Computed values

SevenNet-l3i5 (machine-learned potential) run on HfMoN2 (P-3m1, No. 164), +1.6% biaxial strain in the (11-20) plane, other dimensions held finished: E_strain = 14.26 meV atom⁻¹, average in-plane stress (tensile positive) = 12.28 GPa